Simulation summary

Be on Al's site next to Ge on Al's site in wurtzite AlN (P63mc) (charge -1, spin 1/2, about Cs symmetry, nucleus: Al with 4 N at 1.86 to 1.90 Å, 3.16 Å from the atom with the most spin, mean of 2 alike) was studied in r2SCAN on HSE06 geometries (remark: this charge is never the stable one; rough, as it's sensitive to the k-mesh; the isotropic part lacks core polarization), where its a_iso(²⁷Al) equals 14.1 MHz and its ²⁷Al anisotropic hyperfine constant b (A∥ = a + 2b) equals 1.45 MHz.

C on Al's site next to Ca on Al's site in alpha-Al2O3 (R-3c) (charge -1, spin 1/2, about C1 symmetry, nucleus: Al with 6 O at 1.83 to 1.97 Å, 2.7 Å from the atom with the most spin) was studied in DD-PBE0 on HSE06 geometries (remark: the isotropic part lacks core polarization), where its a_iso(²⁷Al) equals 31.0 MHz and its ²⁷Al anisotropic hyperfine constant b (A∥ = a + 2b) equals 2.32 MHz.

Within r2SCAN on HSE06 geometries, an aluminum-for-silicon substitution complexed with an aluminum-for-silicon substitution in beta-trisilicon tetranitride (charge -1, spin 1/2, about Cs symmetry, nucleus: Al with 4 N at 1.81 to 1.87 Å, part of the defect, 1.87 Å from the atom with the most spin, mean of 2 alike) (remark: the isotropic part lacks core polarization) is found to have an a_iso(²⁷Al) of -23.7 MHz and a ²⁷Al anisotropic hyperfine constant b (A∥ = a + 2b) of 0.35 MHz.

Within PBEsol on HSE06 geometries, hydrogen at an interstitial site complexed with an aluminum-for-magnesium substitution in periclase (magnesia) (charge +1, spin 1/2, about Cs symmetry, nucleus: Al with 6 O at 1.89 to 1.99 Å, part of the defect, 3.5 Å from the atom with the most spin) (remark: this charge is never the stable one; the isotropic part lacks core polarization) is found to have an a_iso(²⁷Al) of 14.9 MHz and a ²⁷Al anisotropic hyperfine constant b (A∥ = a + 2b) of 1.13 MHz.